DFT results

Li2MgMnF6 (R3), neutral Mn-on-Mg antisite, 40-atom cell / DFT (r2SCAN) / total spin magnetic moment of the cell: 25 μ_B / maximum local spin moment: 4.393 μ_B
tetragonal F3Li2Rb (I4/mmm), neutral vacant Li site, 30-atom supercell / mBEEF / total spin magnetic moment of the cell: 1 μ_B / maximum local spin moment: 0.122 μ_B
cubic AlCo4Sc (F-43m) / hybrid DFT (HSE06) / total spin magnetic moment of the cell: 26.79 μ_B / maximum local spin moment: 1.940 μ_B
monoclinic In2STe2 (Cm), neutral vacant In site, 35-atom supercell / DD-r2SCANH / total spin magnetic moment of the cell: 1 μ_B / maximum local spin moment: 0.330 μ_B
Mg5CuO6 (C2/m), Ag substituting for Cu, 1 in 4 / DFT (PBEsol) (remark: doubtful: a missing or small moment may come from starting with too little spin, or none) / total spin magnetic moment of the cell: 2 μ_B
HgO (P3221), Co substituting for Hg, 1 in 12 / MS-B86bl / total spin magnetic moment of the cell: 3 μ_B / maximum local spin moment: 2.573 μ_B
Rb2InBiBr6 (R3), Ba substituting for Rb (site 1 of 2), 1 in 6 / hybrid DFT (HSE06) / total spin magnetic moment of the cell: 1 μ_B / maximum local spin moment: 0.395 μ_B
tetragonal BrClCs2F2 (I4mm), neutral vacant Cs site (site 1 of 2), 30-atom supercell / AM05 / total spin magnetic moment of the cell: 0.996 μ_B / maximum local spin moment: 0.115 μ_B
kyanite (Al2O5Si) (P-1), Ru-on-Al substitution (site 1 of 4), substituted fraction x = 1/8 / LAK / total spin magnetic moment of the cell: 1 μ_B / maximum local spin moment: 0.836 μ_B
hexagonal GaInS3 (P6_1), Mo-on-Ga substitution, substituted fraction x = 1/6 / MS0 / total spin magnetic moment of the cell: 1.001 μ_B / maximum local spin moment: 0.778 μ_B
Y4OsBr4 (C2/c), Co substituting for Os, 1 in 4 / DFT (r2SCAN) / total spin magnetic moment of the cell: 1 μ_B / maximum local spin moment: 1.561 μ_B
gamma-GeMg2O4, Pt-on-Ge substitution, substituted fraction x = 1/8 / DFT (r2SCAN) (remark: doubtful) / total spin magnetic moment of the cell: 2 μ_B / maximum local spin moment: 0.954 μ_B